First-principles data

With HSE06, we obtain for Mg on Ga's site next to Mn on Ga's site in wurtzite GaN (P63mc) (in its lowest form at each charge) (remark: not checked against measurements) a (+/0) defect level above the top of the valence band of 0.88 eV, a pressure derivative of the (+1/0) level position above the valence-band maximum of 4 meV/GPa and a d(EC − ET)/dp, +1/0 level of 34 meV/GPa. Calculations on Mg substituting for Al neighboring N substituting for O in theta-aluminum oxide (ground-state structure at each charge state q) with r2SCAN (remark: its two charges lie on unlike sites or axes; not checked against measurements) yield a (+/0) defect level above the top of the valence band of 0.63 eV, a pressure derivative of the (+1/0) level position above the valence-band maximum of 0 meV/GPa and a d(EC − ET)/dp, +1/0 level of 45 meV/GPa. Calculations on Sc substituting for Hf in HZO (HfZrO₄) (Pc) (net spin moment: 1 μB for charge 0, 0 μB for charge -1) with HISS (remark: the same atoms are lower as another defect; the host itself traps this carrier about as well; this method missed its lab check) yield a (0/−) defect level above the top of the valence band of 1.27 eV and a (0/−) defect level below the bottom of the conduction band of 5.23 eV. With DD-r2SCAN, we obtain for S on O's site next to Ti on Hf's site in monoclinic HfO2 (P21/c) (in its lowest form at each charge) (remark: its two charges lie on unlike sites or axes; not checked against measurements) a (0/−) defect level above the top of the valence band of 4.10 eV, a pressure derivative of the (0/-1) level position above the valence-band maximum of -29 meV/GPa and a d(EC − ET)/dp, 0/-1 level of 36 meV/GPa. Calculations on Mg substituting for Si neighboring a Li interstitial defect in α-quartz silicon dioxide (net spin moment: 2 μB for charge +1, 1 μB for charge 0) with HSE06 (remark: the spin is unsure) yield a (+/0) defect level above the top of the valence band of 1.15 eV and a (+/0) defect level below the bottom of the conduction band of 6.67 eV.